Relaxed structures from a DFT study of interstitial Ga near the interface of amorphous SiO2 on amorphous InGaZnO4 (model 2)

They can include metastable forms and reference structures, such as a clean host or a free molecule. Learned potentials proposed many of the starting structures, and made any amorphous part.

A periodic cell (Ga21In20O150Si35Zn20, charge +3), relaxed in r2SCAN:
246
Lattice="11 0 0 0 11 0 0 0 26.7144" pbc="T T T"
O 1.374 6.991 0.043
In 0.077 9.025 0.008
Zn 8.902 0.985 0.183
O 6.885 1.255 0.249
O 3.703 9.169 0.231
Zn 10.506 3.342 0.501
O 7.208 3.791 0.5
O 6.722 6.782 0.632
O 6.911 9.325 0.878
O 9.775 10.471 0.948
Zn 5.789 10.819 0.909
Ga 2.576 10.569 1.153
Zn 2.796 7.662 1.307
O 9.947 7.724 1.258
Zn 2.071 2.709 1.481
Zn 0.092 6.2 1.582
O 9.383 2.262 1.748
O 4.024 6.253 1.674
O 1.477 9.191 1.79
O 0.751 4.172 1.856
O 4.265 0.138 1.959
O 9.031 5.31 1.986
O 1.627 0.927 2.127
In 8.667 9.071 2.162
Zn 10.605 0.712 2.344
In 7.918 3.521 2.545
In 5.817 6.657 2.506
O 3.347 3.328 2.74
Zn 4.47 1.864 2.923
O 1.462 6.76 2.914
In 2.942 5.298 3.22
O 7.529 7.659 3.39
O 9.112 10.71 3.474
O 6.504 2.102 3.553
O 6.798 5.11 3.65
Ga 1.48 8.512 3.607
O 3.419 8.73 3.638
O 6.429 10.228 3.642
Ga 8.671 6.053 3.717
In 0.132 3.677 3.788
Ga 4.607 10.097 3.83
Ga 7.599 0.551 4.1
Zn 1.893 0.807 4.194
O 0.156 1.691 4.218
O 9.194 4.096 4.36
O 4.469 6.38 4.364
O 3.867 0.652 4.51
O 9.985 6.899 4.616
O 0.899 10.029 4.585
O 1.624 4.65 5
Zn 6.989 8.671 5.042
Zn 10.13 0.186 5.137
Ga 5.979 2.638 5.277
O 4.508 3.782 5.288
Ga 5.715 5.331 5.283
Ga 3.639 7.781 5.4
O 8.447 1.388 5.537
O 1.729 7.798 5.531
O 5.016 9.126 5.69
Ga 2.773 3.649 6.095
O 8.233 9.648 6.13
In 0.176 6.389 6.199
O 6.637 6.747 6.152
O 2.374 1.835 6.291
O 6.894 3.997 6.256
In 9.096 3.298 6.387
Ga 1.069 9.505 6.442
O 5.946 1.31 6.528
In 4.044 0.376 6.648
O 10.973 0.041 6.889
O 3.977 6.796 6.974
O 9.445 5.302 7.103
O 2.688 9.886 7.241
Zn 7.846 0.427 7.26
O 10.973 3.148 7.338
Ga 0.856 1.547 7.434
Ga 7.757 5.95 7.362
Zn 5.521 7.923 7.399
O 10.852 8.379 7.457
Ga 9.04 8.925 7.608
O 3.006 4.195 7.814
Zn 6.381 2.844 7.9
O 8.207 2.309 8.143
O 1.065 6.082 8.158
Ga 2.989 6.055 8.332
O 8.195 7.476 8.384
O 4.326 0.697 8.707
Zn 0.108 4.478 8.835
O 8.373 10.222 8.77
Zn 3.332 2.619 8.927
O 1.682 1.508 9.049
O 7.151 5.224 8.986
O 5.421 8.873 8.969
In 3.502 9.754 9.217
Ga 0.646 7.882 9.252
O 5.336 3.101 9.376
O 2.551 7.782 9.497
O 4.175 5.858 9.79
Ga 8.712 6.195 9.842
Ga 8.701 2.693 9.907
Ga 5.654 4.79 10.036
O 0.529 9.64 10.028
O 10.082 1.522 10.091
Zn 9.822 10.601 10.055
O 9.474 4.431 10.154
O 10.309 7.117 10.218
In 6.967 8.971 10.34
Ga 0.797 1.997 10.566
In 5.007 1.301 10.714
O 0.98 3.88 10.759
O 3.389 2.58 10.924
O 3.482 10.605 11.134
O 7.475 2.201 11.172
Ga 3.672 7.114 11.155
O 7.826 7.118 11.168
O 6.091 10.658 11.32
O 8.707 9.744 11.498
Ga 2.631 3.995 11.714
O 5.883 4.793 11.832
O 5.281 7.918 11.848
In 1.526 10.135 11.8
Zn 10.521 4.68 11.963
O 0.898 1.125 12.151
O 2.984 5.726 12.249
In 9.618 7.975 12.279
O 2.655 8.28 12.259
In 7.617 0.425 12.449
Zn 6.963 3.416 12.698
O 10.749 6.334 12.827
In 6.669 6.458 12.838
In 4.321 9.595 12.886
Zn 1.422 7.074 13.223
O 0.277 9.071 13.331
O 6.063 1.861 13.388
O 2.452 3.509 13.466
O 8.084 4.802 13.521
O 10.303 3.49 13.597
O 8.993 0.744 13.83
O 8.127 7.644 13.835
O 2.425 10.458 13.839
In 0.884 2.123 13.962
O 5.582 10.509 14.188
In 3.431 5.102 14.319
O 5.231 6.272 14.423
Si 1.103 9.86 14.535
Si 9.157 4.146 14.583
Si 5.554 1.039 14.722
O 0.149 0.099 15.006
Si 9.502 0.011 15.148
O 2.13 6.547 15.076
O 4.101 1.585 15.197
O 8.948 9.525 15.342
O 8.259 3.066 15.387
Si 8.137 8.144 15.383
O 3.981 8.28 15.612
O 9.853 5.043 15.75
Si 5.258 7.279 15.736
O 1.601 2.486 15.788
O 6.568 8.181 15.811
O 1.382 8.93 15.811
O 6.566 1.214 15.98
Si 2.484 7.788 16.084
Si 3.133 2.427 16.171
O 3.828 4.011 16.179
O 9.158 0.833 16.475
Si 7.952 1.899 16.463
O 8.848 7.253 16.498
O 5.031 6.258 16.968
Si 9.394 5.859 17.085
Si 4.624 4.769 17.445
O 2.537 7.485 17.647
O 3.18 1.93 17.69
O 5.915 3.921 17.793
O 8.232 5.089 17.901
O 7.953 2.444 17.972
O 10.561 6.191 18.149
O 0.749 0.774 18.428
Si 7.381 3.852 18.483
O 3.646 4.817 18.698
Si 2.028 1.753 18.811
Si 2.569 7.9 19.216
O 1.413 3.174 19.271
O 9.862 9.766 19.265
O 2.963 9.445 19.44
Si 10.846 0.046 19.577
Si 10.846 6.537 19.716
O 1.129 7.506 19.807
O 2.893 1.061 20
O 3.655 7.04 20.031
O 7.317 3.841 20.084
Si 3.784 5.449 20.194
O 9.899 1.121 20.366
O 9.678 7.41 20.438
O 0.092 5.125 20.493
Si 2.543 10.577 20.53
Si 9.283 8.973 20.603
Si 1.241 3.988 20.656
O 0.945 10.507 20.655
O 5.225 5.218 20.817
O 7.692 9.018 20.979
O 2.619 4.75 21.06
Si 6.513 4.438 21.348
Si 9.365 0.572 21.802
O 0.961 2.868 21.798
O 9.803 9.961 21.85
O 7.744 0.502 21.942
O 3.188 10.387 21.975
O 7.457 5.474 22.119
Si 7.245 9.962 22.246
O 5.983 3.247 22.302
O 5.66 9.789 22.383
O 10.003 1.508 22.958
Si 4.396 10.56 22.999
Si 0.438 2.23 23.165
O 4.853 1.074 23.294
O 8.91 7.359 23.324
O 9.704 4.957 23.379
Si 8.33 5.841 23.409
Si 5.353 2.563 23.587
O 7.868 9.666 23.739
O 1.351 1.142 23.991
O 4.013 3.32 24.184
O 0.492 3.412 24.277
Si 8.943 8.612 24.338
O 1.014 5.96 24.377
O 3.888 9.932 24.406
Si 10.834 4.853 24.492
O 6.471 2.626 24.784
O 7.534 5.541 24.764
O 10.371 9.142 24.813
O 3.223 7.378 24.978
O 5.633 8.331 25.422
Si 4.056 8.703 25.413
Si 2.134 6.296 25.49
Si 1.179 1.188 25.602
Si 3.491 3.433 25.693
O 8.252 8.045 25.748
O 2.853 4.889 25.968
O 10.238 4.878 26.046
O 10.74 1.685 26.187
O 2.323 2.33 26.196
O 1.582 10.766 26.272
Si 6.328 2.702 26.386
Si 6.819 8.145 26.464
In 8.31 5.602 26.637
O 4.73 2.989 26.695

A periodic cell (Ga21In20O150Si35Zn20, charge +3), relaxed in r2SCAN:
246
Lattice="11 0 0 0 11 0 0 0 26.7144" pbc="T T T"
O 1.352 7.015 0.009
Zn 9.002 1.13 0.158
O 7.007 1.412 0.161
O 3.61 9.081 0.162
Zn 10.726 3.432 0.521
O 7.283 3.922 0.511
O 6.767 6.887 0.696
Zn 5.886 0.078 0.858
O 6.872 9.452 0.863
O 9.779 10.547 0.926
Ga 2.603 10.542 1.078
O 9.909 7.799 1.237
Zn 2.785 7.638 1.256
Zn 2.41 2.646 1.616
Zn 0.093 6.298 1.609
O 4.029 6.266 1.691
O 4.271 0.082 1.79
O 9.571 2.381 1.76
O 1.5 9.203 1.798
O 1.015 4.189 1.873
O 9.184 5.369 2.026
O 1.671 0.919 2.091
In 8.628 9.176 2.153
Zn 10.667 0.754 2.287
In 7.999 3.536 2.542
In 5.818 6.686 2.542
O 1.451 6.806 2.956
O 3.433 3.33 3.063
In 2.924 5.333 3.211
O 6.705 2.113 3.385
O 7.545 7.721 3.379
Ga 4.607 10.271 3.45
O 9.096 10.801 3.467
O 6.902 5.157 3.616
Ga 1.595 8.572 3.608
In 0.212 3.689 3.719
Ga 8.696 6.133 3.716
O 3.538 8.781 3.687
O 6.421 10.243 3.73
Zn 4.872 2.431 3.964
Ga 7.558 0.666 4.114
Zn 2.039 0.878 4.105
O 0.316 1.742 4.263
O 9.308 4.111 4.356
O 4.53 6.313 4.407
O 3.944 0.657 4.472
O 0.959 10.064 4.606
O 9.912 6.964 4.753
Zn 10.269 0.237 5.014
Zn 6.863 8.666 5.03
O 1.622 4.707 5.092
Ga 5.881 5.22 5.266
Ga 3.744 7.765 5.427
O 1.812 7.824 5.534
O 8.609 1.275 5.634
O 4.729 3.716 5.574
O 5.033 9.082 5.939
Ga 2.936 3.772 6.094
In 0.277 6.36 6.144
O 6.686 6.786 6.14
O 8.085 9.635 6.196
O 2.635 1.921 6.252
In 9.07 3.316 6.304
O 6.122 1.052 6.445
O 7.152 4.268 6.389
Ga 1.125 9.486 6.427
In 4.264 0.128 6.53
O 0.088 0.156 6.875
Ga 7.675 0.317 7.047
O 3.962 6.763 7.031
Zn 6.085 2.863 7.232
O 9.605 5.261 7.215
Ga 1.213 1.597 7.3
Ga 7.81 5.863 7.319
O 2.648 9.995 7.293
O 10.879 8.425 7.439
O 10.856 2.881 7.474
Zn 5.581 7.803 7.477
Ga 9.06 8.88 7.564
O 2.864 4.188 7.874
O 8.179 2.2 8.111
Zn 9.912 1.07 8.179
O 1.053 6.124 8.192
Ga 2.966 6.041 8.373
O 8.233 7.478 8.373
O 8.647 10.472 8.531
O 4.384 0.664 8.635
Zn 10.971 4.516 8.7
Zn 3.395 2.591 8.873
O 5.47 3.116 9.018
O 7.19 5.298 9.037
O 5.446 8.835 9.02
O 1.697 1.477 9.065
Ga 0.615 7.851 9.248
In 3.529 9.757 9.204
O 2.526 7.801 9.563
O 4.174 5.839 9.814
Ga 8.694 6.187 9.842
Ga 8.5 2.749 9.89
Ga 5.651 4.715 9.928
O 9.961 1.502 10.105
O 0.381 9.606 10.054
O 9.445 4.366 10.183
O 10.297 7.071 10.258
Zn 9.687 10.498 10.323
In 5.262 1.367 10.455
Ga 0.738 1.988 10.527
In 6.74 8.772 10.591
O 3.679 2.678 10.828
O 1.015 3.816 10.801
O 7.312 2.098 11.131
O 3.409 10.56 11.107
O 7.825 7.029 11.239
Ga 3.627 7.077 11.183
O 5.971 10.622 11.355
O 8.524 9.642 11.564
Ga 2.706 3.913 11.677
O 5.903 4.715 11.746
In 1.494 10.08 11.751
O 5.249 7.867 11.928
Zn 10.552 4.618 11.96
O 0.841 1.083 12.093
O 2.962 5.663 12.263
In 9.602 7.883 12.314
O 2.639 8.236 12.327
In 7.409 0.297 12.636
Zn 6.918 3.364 12.696
In 6.669 6.319 12.872
O 10.751 6.26 12.865
In 4.255 9.647 12.883
Zn 1.43 6.985 13.236
O 0.219 9.071 13.279
O 2.547 3.377 13.421
O 6.084 1.883 13.526
O 8.08 4.708 13.526
O 10.321 3.433 13.617
O 8.957 0.687 13.806
O 2.373 10.475 13.815
In 0.919 2.062 13.922
O 8.114 7.551 13.858
O 5.633 10.514 14.167
In 3.413 5.014 14.321
O 5.225 6.179 14.425
Si 1.06 9.827 14.492
Si 9.167 4.082 14.599
Si 5.553 1.024 14.811
O 0.117 0.061 14.996
O 2.126 6.458 15.103
Si 9.472 10.976 15.14
O 4.072 1.478 15.261
O 8.903 9.49 15.309
O 8.278 3.011 15.426
Si 8.117 8.096 15.39
O 3.967 8.226 15.549
O 9.839 5.025 15.745
Si 5.239 7.221 15.713
O 1.357 8.858 15.73
O 1.598 2.481 15.755
O 6.543 8.133 15.797
O 6.552 1.176 16.076
Si 2.475 7.744 16.058
Si 3.115 2.389 16.186
O 3.854 3.948 16.177
O 9.14 0.774 16.486
Si 7.957 1.864 16.517
O 8.84 7.237 16.519
O 5.009 6.222 16.958
Si 9.397 5.839 17.09
Si 4.628 4.73 17.449
O 2.543 7.533 17.632
O 3.146 1.927 17.709
O 5.926 3.9 17.822
O 8.238 5.067 17.902
O 7.974 2.425 18.018
O 10.566 6.179 18.148
O 0.731 0.784 18.432
Si 7.395 3.841 18.514
O 3.632 4.798 18.685
Si 1.996 1.769 18.831
Si 2.571 7.924 19.21
O 1.383 3.195 19.271
O 9.85 9.782 19.264
O 2.982 9.462 19.465
Si 10.841 0.05 19.587
Si 10.846 6.554 19.713
O 1.124 7.531 19.784
O 2.865 1.088 20.018
O 3.65 7.039 20.001
O 7.35 3.869 20.113
Si 3.783 5.45 20.174
O 9.916 1.135 20.383
O 9.671 7.425 20.426
O 0.097 5.153 20.507
Si 2.542 10.597 20.546
Si 9.275 8.986 20.603
Si 1.236 4.008 20.663
O 0.945 10.495 20.651
O 5.236 5.233 20.772
O 7.685 9.044 20.969
O 2.625 4.758 21.053
Si 6.499 4.449 21.36
Si 9.383 0.582 21.818
O 0.96 2.885 21.797
O 7.761 0.533 21.935
O 9.804 9.966 21.851
O 3.185 10.458 21.996
O 7.392 5.476 22.197
Si 7.239 9.999 22.23
O 5.925 3.233 22.253
O 5.651 9.843 22.34
O 10.04 1.498 22.98
Si 4.404 10.595 23.014
Si 0.461 2.255 23.177
O 8.879 7.386 23.335
O 4.891 1.086 23.387
O 9.664 4.973 23.398
Si 8.3 5.87 23.46
Si 5.352 2.605 23.595
O 7.847 9.7 23.723
O 1.413 1.203 24.001
O 4.002 3.354 24.173
O 0.495 3.453 24.267
O 0.988 5.997 24.333
Si 8.921 8.652 24.336
O 3.896 9.915 24.389
Si 10.818 4.884 24.488
O 6.492 2.784 24.754
O 7.556 5.614 24.849
O 10.36 9.175 24.787
O 3.221 7.347 24.897
Si 2.108 6.314 25.449
O 5.625 8.313 25.426
Si 4.046 8.664 25.372
Si 1.243 1.236 25.614
Si 3.517 3.483 25.694
O 8.238 8.136 25.763
O 2.815 4.912 25.949
O 10.275 4.921 26.057
O 10.817 1.764 26.184
O 2.416 2.33 26.239
O 1.577 10.779 26.241
Si 6.397 2.87 26.364
Si 6.804 8.23 26.49
O 4.791 3.129 26.686
In 8.393 5.736 26.703
In 0.056 9.08 26.703

A periodic cell (Ga21In20O150Si35Zn20, charge +3), relaxed in r2SCAN:
246
Lattice="11 0 0 0 11 0 0 0 26.7144" pbc="T T T"
Zn 8.905 0.924 0.133
O 6.899 1.185 0.099
O 1.427 6.958 0.069
In 0.079 8.964 0.081
O 3.642 9.104 0.262
Zn 10.452 3.314 0.441
O 7.233 3.719 0.375
O 6.692 6.723 0.704
Zn 5.793 10.815 0.803
O 6.873 9.279 0.989
O 9.761 10.425 0.972
Ga 2.522 10.517 1.161
Zn 2.86 7.589 1.421
O 9.993 7.669 1.414
Zn 2.022 2.705 1.473
Zn 0.236 6.148 1.529
O 9.346 2.242 1.684
O 0.668 4.143 1.808
O 4.074 6.161 1.797
O 1.436 9.141 1.829
O 4.275 0.104 1.89
O 8.944 5.249 1.944
O 1.57 0.9 2.085
In 8.657 9.062 2.21
Zn 10.509 0.721 2.348
In 7.847 3.456 2.451
In 5.898 6.436 2.642
O 3.237 3.282 2.8
Zn 4.43 1.854 2.887
O 1.577 6.697 2.938
O 6.426 2.003 3.408
In 3.078 5.27 3.424
O 7.632 7.46 3.445
O 6.42 4.59 3.533
O 8.88 10.777 3.45
Ga 9.011 6.117 3.599
In 0.107 3.645 3.748
Ga 1.347 8.43 3.655
O 3.32 8.816 3.659
Ga 4.527 10.157 3.656
O 6.34 10.102 3.879
Zn 1.772 0.764 4.143
O 0.044 1.659 4.175
Ga 7.383 0.602 4.258
O 9.181 4.229 4.338
O 3.699 0.634 4.384
O 4.581 6.659 4.437
O 10.264 7.05 4.494
O 0.738 9.988 4.605
Ga 5.845 3.296 4.849
Zn 7.16 8.615 5.039
Zn 9.989 0.057 5.072
O 1.42 4.694 5.084
O 4.166 4.188 5.226
Ga 3.613 8.013 5.412
O 8.418 1.442 5.597
O 1.757 7.855 5.612
Ga 5.207 5.712 5.92
O 5.66 1.839 6.036
O 4.787 9.368 5.974
O 8.449 9.616 6.06
Ga 2.586 3.689 6.16
In 0.214 6.378 6.201
O 2.285 1.875 6.256
O 6.611 7.063 6.254
In 9.108 3.383 6.361
O 6.595 4.425 6.362
In 4.06 0.471 6.49
Ga 0.973 9.562 6.472
O 10.785 0.126 6.913
O 9.384 5.393 6.978
O 4.037 6.765 6.987
Ga 7.671 5.972 7.335
O 2.486 10.171 7.29
Zn 8.476 0.568 7.394
Ga 0.835 1.537 7.441
O 10.953 3.17 7.377
Zn 5.567 8.245 7.431
O 10.863 8.388 7.492
Zn 6.251 2.76 7.617
Ga 9.047 8.894 7.63
O 2.979 4.226 7.858
O 8.148 2.442 8.093
O 1.056 6.077 8.169
Ga 2.977 6.093 8.386
O 8.202 7.486 8.422
O 4.431 0.759 8.56
O 8.446 10.234 8.775
Zn 3.362 2.62 8.907
Zn 0.162 4.47 8.887
O 7.195 5.284 9.026
O 1.682 1.537 9.056
O 5.347 8.886 9.121
In 3.453 9.875 9.14
O 5.431 3.125 9.249
Ga 0.656 7.908 9.256
O 2.562 7.815 9.412
O 4.214 5.878 9.793
Ga 8.732 6.217 9.837
Ga 8.634 2.755 9.882
O 10.018 1.551 10.042
Ga 5.694 4.774 10.003
O 0.527 9.663 10.043
Zn 9.816 10.602 10.141
O 9.493 4.44 10.167
O 10.34 7.125 10.236
In 6.938 8.926 10.438
Ga 0.734 2.014 10.539
In 5.163 1.366 10.575
O 1.014 3.88 10.764
O 3.537 2.64 10.883
O 7.41 2.177 11.138
O 3.488 10.691 11.053
Ga 3.758 7.134 11.151
O 7.878 7.108 11.211
O 6.069 10.671 11.357
O 8.684 9.741 11.542
Ga 2.694 3.994 11.686
O 5.907 4.795 11.811
In 1.57 10.17 11.772
O 5.354 7.929 11.882
Zn 10.549 4.697 11.972
O 0.878 1.144 12.118
O 3.021 5.742 12.234
O 2.727 8.32 12.196
In 9.658 7.971 12.295
In 7.588 0.416 12.519
Zn 6.955 3.419 12.698
O 10.811 6.342 12.834
In 4.383 9.691 12.791
In 6.716 6.434 12.862
Zn 1.497 7.093 13.169
O 0.34 9.076 13.303
O 2.503 3.497 13.435
O 6.124 1.884 13.463
O 8.108 4.784 13.517
O 10.335 3.499 13.603
O 9.043 0.748 13.815
O 2.47 10.492 13.795
In 0.919 2.132 13.935
O 8.183 7.615 13.86
O 5.638 10.519 14.179
In 3.458 5.093 14.31
O 5.266 6.253 14.432
Si 1.161 9.872 14.504
Si 9.177 4.135 14.588
Si 5.596 1.034 14.767
O 0.195 0.099 14.983
O 2.173 6.561 15.041
Si 9.55 0.014 15.136
O 4.136 1.554 15.241
O 8.977 9.534 15.325
O 8.282 3.045 15.38
Si 8.184 8.142 15.396
O 4.033 8.268 15.645
Si 5.3 7.259 15.748
O 1.627 2.481 15.764
O 9.849 5.04 15.763
O 6.615 8.156 15.824
O 1.449 8.951 15.782
O 6.612 1.179 16.026
Si 2.524 7.787 16.068
Si 3.148 2.411 16.183
O 3.842 3.994 16.176
O 9.216 0.833 16.469
Si 7.999 1.887 16.471
O 8.914 7.28 16.524
O 5.074 6.229 16.975
Si 9.391 5.856 17.099
Si 4.639 4.747 17.444
O 2.523 7.458 17.628
O 3.163 1.916 17.703
O 5.909 3.866 17.803
O 8.183 5.11 17.872
O 8.01 2.455 17.97
O 10.54 6.136 18.195
O 0.738 0.757 18.46
Si 7.386 3.844 18.473
O 3.643 4.811 18.682
Si 2.023 1.732 18.836
Si 2.552 7.888 19.193
O 1.417 3.156 19.296
O 9.851 9.742 19.312
O 2.941 9.437 19.406
Si 10.839 0.024 19.611
Si 10.845 6.517 19.748
O 1.114 7.505 19.793
O 2.891 1.033 20.021
O 3.635 7.037 20.018
O 7.335 3.826 20.074
Si 3.793 5.449 20.174
O 9.891 1.098 20.401
O 0.125 5.119 20.537
O 9.686 7.387 20.49
Si 2.541 10.54 20.532
Si 1.268 3.975 20.68
Si 9.289 8.95 20.658
O 0.945 10.482 20.681
O 5.259 5.256 20.753
O 2.659 4.727 21.064
O 7.702 8.986 21.053
Si 6.502 4.427 21.317
Si 9.365 0.553 21.842
O 0.983 2.859 21.822
O 9.812 9.946 21.899
O 7.746 0.475 22.002
O 3.201 10.289 21.963
O 7.454 5.431 22.117
O 5.888 3.237 22.223
Si 7.257 9.934 22.318
O 5.675 9.744 22.457
O 10.005 1.506 22.982
Si 4.38 10.508 23.012
O 4.79 1.046 23.241
Si 0.444 2.223 23.183
O 9.707 4.963 23.378
Si 8.311 5.814 23.411
O 8.861 7.343 23.371
Si 5.289 2.538 23.516
O 7.878 9.656 23.82
O 1.358 1.125 23.993
O 3.962 3.284 24.154
O 0.485 3.406 24.294
O 1.032 5.947 24.393
Si 8.915 8.566 24.419
O 3.878 9.905 24.437
Si 10.836 4.855 24.492
O 6.439 2.602 24.676
O 7.493 5.501 24.747
O 10.357 9.055 24.894
O 3.255 7.331 24.98
Si 4.04 8.672 25.449
Si 2.163 6.259 25.503
O 5.628 8.344 25.506
Si 1.171 1.141 25.604
Si 3.48 3.382 25.678
O 8.223 7.995 25.836
O 2.868 4.846 25.977
O 10.226 4.893 26.038
O 10.72 1.636 26.158
O 2.305 2.293 26.2
Si 6.333 2.649 26.278
O 1.564 10.716 26.264
O 4.74 2.913 26.643
In 8.269 5.571 26.611
Si 6.786 8.099 26.569

A periodic cell (Ga21In20O150Si35Zn20, charge +3), relaxed in r2SCAN:
246
Lattice="11 0 0 0 11 0 0 0 26.7144" pbc="T T T"
O 1.271 7.033 0.043
Zn 8.949 1.193 0.144
O 6.926 1.45 0.171
O 7.206 3.959 0.216
O 3.585 9.189 0.169
In 10.94 9.229 0.16
Zn 10.677 3.539 0.472
O 6.658 6.882 0.711
Zn 5.815 0.067 0.82
O 6.856 9.49 0.902
Ga 2.553 10.627 1.065
O 9.666 10.703 1.126
Zn 2.737 7.717 1.234
O 9.9 8.046 1.544
Zn 2.3 2.719 1.599
Zn 10.988 6.411 1.613
O 9.471 2.486 1.684
O 3.926 6.343 1.721
O 4.217 0.193 1.769
O 9.095 5.52 1.785
O 1.497 9.256 1.796
O 0.887 4.22 1.917
O 1.6 0.983 2.065
In 7.872 3.669 2.157
Zn 10.558 0.916 2.389
In 8.499 9.355 2.38
In 5.732 6.652 2.595
O 3.436 3.467 2.889
O 1.341 6.848 3.015
In 2.808 5.384 3.233
O 7.412 7.76 3.427
Ga 4.495 10.391 3.431
O 6.882 5.086 3.463
Ga 8.64 6.22 3.563
Ga 1.489 8.613 3.611
O 6.657 2.365 3.669
O 3.428 8.919 3.733
In 0.052 3.722 3.766
O 6.271 10.304 3.805
O 8.818 10.934 3.782
Zn 4.669 2.604 4.038
Zn 1.887 0.798 4.059
O 9.134 4.321 4.114
O 0.201 1.747 4.192
O 3.793 0.785 4.447
O 4.41 6.451 4.389
Ga 7.273 0.713 4.607
O 0.844 10.087 4.575
O 9.821 7.011 4.705
Ga 7.608 3.549 4.837
Zn 6.813 8.72 5.107
Zn 10.092 0.377 5.153
O 1.396 4.673 5.16
Ga 3.65 7.905 5.412
O 8.573 2.011 5.479
O 4.267 3.874 5.554
O 1.772 7.89 5.626
Ga 5.21 5.461 5.795
O 4.896 9.128 6.106
O 6.175 1.068 6.197
In 0.088 6.338 6.153
O 6.599 6.789 6.176
Ga 2.568 3.697 6.292
O 6.763 4.254 6.303
Ga 1.009 9.545 6.424
O 7.906 9.73 6.359
In 4.206 0.268 6.494
O 2.635 1.868 6.574
O 10.926 0.147 6.877
O 9.46 4.963 6.95
O 4.056 6.582 6.934
In 9.454 2.865 7.131
Ga 7.792 5.745 7.213
Zn 6.269 2.675 7.404
O 10.77 8.473 7.412
O 2.482 10.286 7.365
Zn 5.642 7.833 7.529
Ga 1.239 1.194 7.62
Ga 8.939 8.882 7.615
O 0.354 2.903 7.722
Zn 7.052 0.024 7.776
O 2.699 4.312 8.044
O 0.956 6.158 8.093
O 8.403 7.232 8.217
O 7.963 2.113 8.352
Ga 2.938 6.204 8.375
O 5.071 0.249 8.526
Zn 0.639 4.429 8.916
O 7.189 5.171 8.944
O 5.289 3.064 8.971
O 8.226 9.96 8.998
Zn 3.308 2.786 9.052
In 3.643 9.655 9.121
Ga 0.556 7.91 9.151
O 2.462 7.885 9.165
O 5.396 8.464 9.235
O 1.935 1.352 9.31
O 4.18 5.843 9.805
Ga 8.755 6.074 9.781
Ga 5.668 4.663 9.886
O 10.001 1.461 10.138
Ga 8.56 2.621 10.059
O 0.398 9.605 10.064
O 10.354 7.025 10.21
Zn 9.688 10.535 10.223
O 9.41 4.299 10.295
In 5.215 1.23 10.49
In 6.988 8.824 10.531
Ga 0.719 1.909 10.579
O 1.091 3.771 10.802
O 3.805 2.692 10.961
O 3.541 10.605 10.972
O 7.26 2.013 11.205
O 7.926 6.995 11.165
Ga 3.98 6.939 11.31
O 6.047 10.534 11.426
O 5.967 4.738 11.693
O 8.681 9.654 11.705
In 1.621 10.084 11.67
Ga 2.739 3.864 11.782
Zn 10.502 4.595 11.974
O 5.467 7.826 12.053
O 2.814 8.197 12.06
O 0.952 1.055 12.155
In 9.737 7.86 12.24
O 3.114 5.607 12.328
In 7.493 0.259 12.698
Zn 6.841 3.33 12.703
O 10.892 6.232 12.797
In 4.424 9.624 12.793
In 6.834 6.293 12.862
Zn 1.572 6.999 13.11
O 0.441 8.959 13.238
O 2.532 3.367 13.511
O 8.098 4.625 13.526
O 6.118 1.851 13.614
O 10.353 3.408 13.63
O 2.547 10.378 13.722
O 9.051 0.72 13.845
O 8.313 7.449 13.852
In 0.918 2.039 13.976
O 5.727 10.458 14.197
In 3.486 4.98 14.381
O 5.34 6.081 14.416
Si 1.226 9.779 14.435
Si 9.182 4.023 14.61
Si 5.624 0.947 14.875
O 0.237 10.993 14.921
O 2.206 6.482 15.033
Si 9.589 10.938 15.126
O 9 9.459 15.26
O 4.142 1.372 15.358
O 8.319 2.945 15.445
Si 8.256 8.04 15.36
O 4.108 8.15 15.561
Si 5.368 7.129 15.694
O 6.676 8.037 15.747
O 1.531 8.895 15.733
O 1.644 2.364 15.81
O 9.846 4.979 15.751
Si 2.594 7.722 16.027
O 6.653 1.067 16.125
Si 3.163 2.304 16.235
O 3.895 3.872 16.193
O 9.274 0.726 16.49
Si 8.053 1.783 16.532
O 8.97 7.238 16.541
O 5.135 6.127 16.944
Si 9.402 5.791 17.095
Si 4.677 4.663 17.454
O 2.614 7.453 17.596
O 3.177 1.887 17.774
O 8.173 5.043 17.834
O 5.919 3.769 17.875
O 8.061 2.38 18.022
O 10.531 6.055 18.213
O 0.714 0.771 18.448
Si 7.421 3.778 18.495
O 3.63 4.812 18.64
Si 1.989 1.742 18.858
Si 2.564 7.904 19.153
O 1.395 3.186 19.271
O 9.786 9.77 19.293
O 2.964 9.45 19.378
Si 10.811 0.021 19.584
Si 10.853 6.537 19.733
O 1.092 7.561 19.685
O 3.593 7.033 20.023
O 2.814 1.046 20.073
O 7.407 3.825 20.099
Si 3.806 5.449 20.13
O 9.912 1.118 20.396
O 9.693 7.411 20.476
Si 2.503 10.524 20.514
O 0.192 5.181 20.57
O 5.31 5.292 20.614
O 0.909 10.406 20.619
Si 1.295 3.997 20.667
Si 9.27 8.969 20.651
O 2.721 4.688 21.047
O 7.683 9.005 21.044
Si 6.532 4.505 21.275
Si 9.37 0.582 21.832
O 0.984 2.868 21.783
O 9.792 9.968 21.895
O 7.748 0.52 21.965
O 7.446 5.58 22.033
O 3.139 10.272 21.954
O 5.876 3.37 22.218
Si 7.226 9.99 22.276
O 5.638 9.851 22.372
Si 4.341 10.593 22.949
O 10.01 1.539 22.972
O 4.702 1.155 23.106
Si 0.44 2.282 23.16
O 9.661 5.013 23.3
Si 8.304 5.922 23.341
O 8.934 7.431 23.381
Si 5.221 2.626 23.459
O 7.8 9.698 23.79
O 1.364 1.222 24.001
O 3.906 3.379 24.108
O 0.49 3.509 24.219
O 0.951 6.071 24.314
Si 10.795 4.937 24.415
Si 8.885 8.673 24.41
O 3.894 10.014 24.398
O 6.365 2.618 24.63
O 7.454 5.617 24.655
O 3.156 7.443 24.945
O 10.263 9.27 24.949
Si 4.012 8.754 25.382
Si 2.043 6.382 25.463
O 5.592 8.394 25.467
Si 1.162 1.285 25.607
Si 3.43 3.524 25.633
O 8.184 8.065 25.816
O 2.768 4.967 25.91
O 10.192 4.969 25.955
O 10.73 1.829 26.149
O 2.322 2.395 26.213
Si 6.289 2.828 26.216
O 1.482 10.837 26.259
In 8.278 5.804 26.494
O 4.719 3.141 26.59
Si 6.743 8.25 26.561
